* GaAlNP (P3m1, No. 156): GGA-PBEsol (remark: doubtful) C44 52.66 GPa, ν_VRH 0.315, HV (empirical estimate) 7.565 GPa, longitudinal sound velocity vl (polycrystalline) 6.880 km s⁻¹, polycrystalline transverse sound velocity 3.578 km s⁻¹, Debye temperature ΘD from the average sound velocity 483.1 K
* CoCu (P-6m2): EAM (force field) C44 49.48 GPa
* Sn₄S₅Te₃ (R3m, No. 160): MACE-MPA-0 (machine-learned potential) C44 14.55 GPa, ω_max(Γ) of the simulation cell 279.8 1/cm, ν_VRH 0.267, longitudinal sound velocity vl (polycrystalline) 3.112 km s⁻¹, polycrystalline transverse sound velocity 1.753 km s⁻¹, Debye temperature ΘD from the average sound velocity 191.4 K
* Ag3TeS3Cl (R3m): PET-OMat-S+D3(BJ) (machine-learned potential) C44 3.40 GPa, ω_max(Γ) of the simulation cell 348.5 1/cm, ν_VRH 0.417, longitudinal sound velocity vl (polycrystalline) 3.200 km s⁻¹, polycrystalline transverse sound velocity 1.206 km s⁻¹, Debye temperature ΘD from the average sound velocity 140.8 K
* Ba₂ZrTiO₆ (P4/mmm, No. 123): r²SCAN C44 107.1 GPa, ν_VRH 0.239, longitudinal sound velocity vl (polycrystalline) 7.205 km s⁻¹, polycrystalline transverse sound velocity 4.221 km s⁻¹, Debye temperature ΘD from the average sound velocity 580.7 K
* Ga₂PSb (I-42d, No. 122): GGA-PBEsol C44 52.23 GPa, ω_max(Γ) of the simulation cell 353.1 1/cm, ν_VRH 0.244, HV (empirical estimate) 6.160 GPa, longitudinal sound velocity vl (polycrystalline) 4.872 km s⁻¹, polycrystalline transverse sound velocity 2.835 km s⁻¹
* Ge₄Te₃S (R3m, No. 160): GGA-PBEsol C44 45.56 GPa, ω_max(Γ) of the simulation cell 231.6 1/cm, alloy formation enthalpy from the R3m parent compounds GeTe and GeS 28.63 meV atom⁻¹, ν_VRH 0.236, longitudinal sound velocity vl (polycrystalline) 3.788 km s⁻¹, polycrystalline transverse sound velocity 2.227 km s⁻¹
* TiMoC (P3m1): PET-OMAD-S (machine-learned potential) (remark: doubtful: the cell is unstable against strain in DFT) C44 45.28 GPa, ν_VRH 0.348, longitudinal sound velocity vl (polycrystalline) 6.611 km s⁻¹, polycrystalline transverse sound velocity 3.191 km s⁻¹, Debye temperature ΘD from the average sound velocity 463.1 K
* In2Ga4N3As3 (P3m1): MACE-MPA-0 (machine-learned potential) C44 27.82 GPa, ν_VRH 0.341, HV (empirical estimate) 4.268 GPa
* FeCo₂Zn (P4/mmm, No. 123): PET-OMat-S (machine-learned potential) C44 116.4 GPa, ν_VRH 0.302, longitudinal sound velocity vl (polycrystalline) 5.593 km s⁻¹, polycrystalline transverse sound velocity 2.977 km s⁻¹, Debye temperature ΘD from the average sound velocity 436.9 K
* NbVC (P3m1): PET-OMat-S (machine-learned potential) C44 55.69 GPa, ν_VRH 0.338, longitudinal sound velocity vl (polycrystalline) 6.711 km s⁻¹, polycrystalline transverse sound velocity 3.322 km s⁻¹, Debye temperature ΘD from the average sound velocity 476.8 K
* Cd₄Hg₄Te₇Se (P3m1, No. 156): MACE-MPA-0 (machine-learned potential) C44 10.64 GPa, ω_max(Γ) of the simulation cell 147.9 1/cm, alloy formation enthalpy from the P3m1 parent compounds CdHgTe₂ and CdHgSe₂ 0.063 meV atom⁻¹
* MgZnGe2O6 (R3): rigid-ion Morse (force field) C44 59.94 GPa, ω_max(Γ) of the simulation cell 865.0 1/cm, ν_VRH 0.295, longitudinal sound velocity vl (polycrystalline) 7.432 km s⁻¹, polycrystalline transverse sound velocity 4.004 km s⁻¹, Debye temperature ΘD from the average sound velocity 621.3 K
* Ba2ZrSnO6 (P4/mmm): rigid-ion Morse (force field) C44 89.41 GPa, ν_VRH 0.254, longitudinal sound velocity vl (polycrystalline) 6.658 km s⁻¹, polycrystalline transverse sound velocity 3.824 km s⁻¹, Debye temperature ΘD from the average sound velocity 519.6 K
* Hg₄ZnSe₅ (R3m, No. 160): PET-OMAD-S (machine-learned potential) C44 13.48 GPa, ν_VRH 0.366, longitudinal sound velocity vl (polycrystalline) 3.074 km s⁻¹, polycrystalline transverse sound velocity 1.412 km s⁻¹, Debye temperature ΘD from the average sound velocity 157.0 K
* RuNi₂Si₆ (P-3m1, No. 164): PET-OMat-S (machine-learned potential) C44 32.66 GPa, ν_VRH 0.403, longitudinal sound velocity vl (polycrystalline) 6.160 km s⁻¹, polycrystalline transverse sound velocity 2.482 km s⁻¹, Debye temperature ΘD from the average sound velocity 347.4 K
* Hf3TaW2N6 (P-6): SevenNet-0 (machine-learned potential) C44 54.12 GPa, ω_max(Γ) of the simulation cell 624.3 1/cm, alloy formation enthalpy from the P3 parent compounds HfWN₂ and HfTaN₂ 18.83 meV atom⁻¹, ν_VRH 0.384, longitudinal sound velocity vl (polycrystalline) 4.727 km s⁻¹, polycrystalline transverse sound velocity 2.051 km s⁻¹
* TiMoN2 (P-3m1): PET-OMAD-S (machine-learned potential) C44 209.8 GPa, ν_VRH 0.244, longitudinal sound velocity vl (polycrystalline) 8.651 km s⁻¹, polycrystalline transverse sound velocity 5.033 km s⁻¹, Debye temperature ΘD from the average sound velocity 781.9 K
* CdAl₂HfO₆ (P-3m1, No. 164): MACE-MPA-0 (machine-learned potential) C44 78.17 GPa
* Sc₄AlN₅ (I4/mmm, No. 139): GGA-PBEsol C44 175.6 GPa, ν_VRH 0.194, longitudinal sound velocity vl (polycrystalline) 10.08 km s⁻¹, polycrystalline transverse sound velocity 6.212 km s⁻¹, Debye temperature ΘD from the average sound velocity 925.6 K
* GaAl₄P₅ (I-4, No. 82): SevenNet-0 (machine-learned potential) C44 38.38 GPa
* InBP₂ (R3m, No. 160): PET-OMat-S (machine-learned potential) C44 47.00 GPa
* HfTiCo₂Sb₂ (R3m, No. 160): MACE-MPA-0 (machine-learned potential) C44 80.89 GPa, ν_VRH 0.306
* TiNiSi₄ (R-3m, No. 166): SevenNet-l3i5 (machine-learned potential) C44 64.74 GPa
* Mn₂Fe₃Co₃ (R-3m, No. 166): MEAM (force field) C44 58.95 GPa, ω_max(Γ) of the simulation cell 310.1 1/cm, alloy formation enthalpy from the R-3m parent compounds MnFe₃ and MnCo₃ -56.49 meV atom⁻¹, ν_VRH 0.346, longitudinal sound velocity vl (polycrystalline) 5.932 km s⁻¹, polycrystalline transverse sound velocity 2.878 km s⁻¹
* VSiC₂ (R3m, No. 160): PET-OMat-S (machine-learned potential) C44 51.86 GPa
* Hf₃Co₃Ge₂Si (P-6, No. 174): MACE-MPA-0 (machine-learned potential) C44 128.9 GPa, ω_max(Γ) of the simulation cell 374.7 1/cm
* Pb₂HfZrO₆ (P4/mmm, No. 123): MACE-MPA-0 (machine-learned potential) C44 65.86 GPa, ω_max(Γ) of the simulation cell 767.6 1/cm
* GaAl₂AsSb₂ (P3m1, No. 156): PET-OMat-S (machine-learned potential) C44 27.61 GPa, ν_VRH 0.252, HV (empirical estimate) 4.660 GPa, longitudinal sound velocity vl (polycrystalline) 4.601 km s⁻¹, polycrystalline transverse sound velocity 2.650 km s⁻¹, Debye temperature ΘD from the average sound velocity 289.1 K
* InGaN₂ (C2/m, No. 12): r2SCAN+D3(BJ) C44 117.3 GPa, ν_VRH 0.279, longitudinal sound velocity vl (polycrystalline) 6.692 km s⁻¹, polycrystalline transverse sound velocity 3.707 km s⁻¹, Debye temperature ΘD from the average sound velocity 555.1 K
* HfZrGeSiO₈ (I-4, No. 82): GGA-PBEsol C44 79.57 GPa, ω_max(Γ) of the simulation cell 840.9 1/cm, alloy formation enthalpy from the I-4 parent compounds Zr₂GeSiO₈ and Hf₂GeSiO₈ -0.022 meV atom⁻¹, ν_VRH 0.318, longitudinal sound velocity vl (polycrystalline) 7.312 km s⁻¹, polycrystalline transverse sound velocity 3.780 km s⁻¹
* Ga₅AlN₆ (R3, No. 146): GFN1-xTB (tight binding) C44 41.66 GPa, ν_VRH 0.274, HV (empirical estimate) 7.848 GPa